Calculations on a sheet of Ga2TeSe (P63mc) (1 layer) with PBE+D3(BJ) yield an electron effective mass of 0.16 mₑ.